DFT results

Calculations on H at the Σ3 (112)[1-10] symmetric tilt grain boundary (coherent twin) in bcc W (interstitial, 1.36 solute atoms per nm²) with PBEsol + Landauer transport (remark: the same calculation in r2SCAN missed its lab check on pure metals' clean boundaries; may not be converged) yield a ΔRA relative to the clean boundary of -0.009 fΩ m², a resistance-area product of 0.955 fΩ m², an average reflection probability R of 46.8 % and an area-normalised Landauer conductance, G/A of 0.4900 ×10¹⁵ S/m².